Simulation summary

monoclinic HfO$_2$, interstitial Fe atom ($\mathrm{Fe_{i}}$), charge +2, spin 2, about Ci symmetry, nucleus: Hf with 7 O at 2.04 to 2.24 Å and 1 Fe at 2.54 Å, 2.54 Å from the atom with the most spin, mean of 2 alike by PBEsol on HSE06 geometries → atomic spin population (Voronoi partitioning) -0.025 electrons
4H-CSi, F-F pair ($\mathrm{F_{i}}$–$\mathrm{F_{i}}$), 4H polytype, charge -1, spin 1/2, about Cs symmetry, nucleus: F with 1 Si at 1.70 Å, part of the defect, 2.21 Å from the atom with the most spin, mean of 2 alike by r2SCAN on HSE06 geometries (remark: this charge is never the stable one) → atomic spin population (Voronoi partitioning) 0.044 electrons
diamond cubic Si in #227, N-Au pair (NSi–AuSi), charge -1, spin 1/2, about Cs symmetry, nucleus: Si with 3 Si at 2.31 to 2.34 Å and 1 Au at 2.36 Å, 2.36 Å from the atom with the most spin by DD-PBE0 on HSE06 geometries → atomic spin population (Voronoi partitioning) 0.013 electrons
β-Si3N4 in P63/m, Al on Si's site next to C on N's site, charge +1, spin 1/2, on the N site with 3 Si at a mean 1.73 Å, about C1 symmetry, nucleus: Si with 3 N at 1.71 to 1.73 Å and 1 C at 1.93 Å, 1.93 Å from the atom with the most spin, the lower in isotropic coupling's size of 2 such by DD-PBE0 on HSE06 geometries → atomic spin population (Voronoi partitioning) 0.008 electrons
quartz (O$_2$Si) in #154, O-P pair ($\mathrm{O_{i}}$–$\mathrm{P_{Si}}$), charge 0, spin 1/2, about C2 symmetry, nucleus: Si with 4 O at 1.61 to 1.62 Å, 3.26 Å from the atom with the most spin, mean of 2 alike by HSE06 hybrid DFT → atomic spin population (Voronoi partitioning) 0.000 electrons